Calculated properties

Q: What does GGA-PBE give for Ga_{Cu} in Ti2CuS4 (#141) (sublattice concentration 1/4)?
A: The unit cell dimension a is 7.112 Å, the unit-cell edge length c is 10.05 Å, the average distance from the impurity site to the 4 nearest atoms is 2.301 Å and the relative change in volume per atom is 1.092 %.

Q: What does GGA-PBEsol give for Hf2CO (#166)?
A: The formation enthalpy is -1.89 eV per atom.

Q: What does r²SCAN give for a neutral As vacancy in CaMg2As2 (P-3m1) (30-atom cell, from the pure elements)?
A: The E_f is 4.39 eV.

Q: What does GGA-PBEsol give for Sc substituting for Nb (site 1 of 3) in TaNbC (P3m1) (16.7% Sc)?
A: The N(E) within ~0.4 eV of EF is 0.475 states/eV per atom.

Task: estimate the GGA-PBEsol result for neutral Si_{C} (site 5 of 5) in TaSi4C5 (#160) (40-atom supercell).
Answer: average nearest-neighbor outward relaxation at the defect site 0.292 Å and maximum host-atom displacement Δr_max 0.702 Å

Q: What does GGA-PBEsol give for Ge_{Si} in NbSi2 (#151) (sublattice concentration 1/18)?
A: The N(E) within ~0.4 eV of EF is 0.327 states/eV per atom.

Task: estimate the LDA (VWN) result for the (110) surface of Ti2Ag (I4/mmm) (16.1 Å film).
Answer: computed E_gap 0.00 eV

Task: estimate the TPSS result for neutral V_{Pd} in Pd2CaSi2 (#139) (25-atom cell, chemical potentials of the pure elements) (remark: doubtful: it includes the strain energy of another functional's geometry).
Answer: E_f 2.03 eV

Task: estimate the r²SCAN result for the (001) surface plane of rock-salt ScN (t_film = 11.3 Å) (remark: doubtful: it includes the strain energy of another functional's geometry).
Answer: surface energy γ 1.38 J m-2

Task: estimate the GGA-PBE result for neutral V_{Al} in AlTi2C MAX phase (32-atom supercell).
Answer: N(E) within ~0.4 eV of EF 0.505 states/eV per atom

Task: estimate the vdW-DF-C09 result for Mo_{Nb} in AlB2-type NbB2 (sublattice concentration 1/8).
Answer: N(E) within ~0.4 eV of EF 0.336 states/eV per atom

Q: What does r²SCAN give for GaAlIn2As3Sb (#25)?
A: The formation enthalpy is -0.38 eV per atom.

Q: What does DFT-LDA give for the (11-20) surface plane of ordered InP0.5As0.5 (#160) (t_film = 4.3 Å) (remark: doubtful: it includes the strain energy of another functional's geometry)?
A: The surface energy γ is 0.60 J m-2.

Task: estimate the GGA-PBE result for neutral Hf_{Ti} in TiHf2N3 (#12) (36-atom supercell).
Answer: average nearest-neighbor outward relaxation at the defect site 0.014 Å and maximum host-atom displacement Δr_max 0.076 Å

Task: estimate the PBE+D3(BJ) result for Sb substituting for Te (next to 3 Mo) in WMoS2Te2 (P3m1) (1 in 8).
Answer: unit cell dimension a 3.329 Å, unit-cell edge length c 12.68 Å, average distance from the impurity site to the 3 nearest atoms 2.778 Å and relative change in volume per atom -0.312 %

Task: estimate the r²SCAN result for the (001) surface of rutile HfO2 (P42/mnm) (19.4 Å film).
Answer: EA 1.64 eV
Measurements on HfO2 (phase not stated) find an electron affinity of 2.7 eV.

Task: estimate the r²SCAN result for Nb3TaAs6P2 (#8) (remark: doubtful: it includes the strain energy of another functional's geometry).
Answer: ΔE_mix vs. C2/m Nb2As3P and C2/m Ta2As3P 2.812 meV atom⁻¹

Q: What does GGA-PBEsol give for MnP-type FeP (Pnma)?
A: The N(E) within ~0.4 eV of EF is 0.454 states/eV per atom and the maximum site-projected spin moment is 0.558 Bohr magnetons.
Experimentally, it has an ordered moment of 0.41 μB (MnP type, for Fe, double-helix order).

Task: estimate the revPBE result for the (010) surface plane of Al2GeSiO7 (#8) (t_film = 11.8 Å) (remark: doubtful: it includes the strain energy of another functional's geometry).
Answer: surface energy γ 1.30 J m-2

Q: What does GGA-PBEsol give for PtAl5Th2 (#38)?
A: The N(E) within ~0.4 eV of EF is 0.500 states/eV per atom, the VRH shear modulus G is 33.71 GPa, the E_Hill is 91.06 GPa, the Γ-point frequency of the computational cell's topmost phonon branch is 344.5 cm^-1, the νH is 0.351 and the polycrystalline longitudinal elastic wave velocity vl is 4.258 km/s.

Task: estimate the r²SCAN result for Ag substituting for Zn (site 5 of 5) in MgZn5O6 (Cm) (1 in 15).
Answer: M_tot per cell 1 Bohr magnetons and maximum site-projected spin moment 0.264 Bohr magnetons

Task: estimate the PET-OMat-S (machine-learned potential) result for Fe_{Ti} (site 2 of 2) in HfTi2CN2 (#44) (sublattice concentration 1/10).
Answer: ΔE_sub 3.63 eV

Q: What does GGA-PBEsol give for ordered In0.5Ga0.5Te (#166)?
A: The unit cell dimension a is 4.226 Å, the unit-cell edge length c is 20.78 Å, the ρ_calc is 6.816 g/cc, the ⟨dNN⟩ is 2.968 Å and the closest atom–atom distance is 2.944 Å.

Q: What does r²SCANh give for a neutral Ge interstitial in Ge3N4 (I-43d) (28-atom cell)?
A: The computed widest band gap in the vicinity of the Fermi level is 1.032 eV and the computed highest occupied to lowest unoccupied eigenvalue gap is 1.032 eV.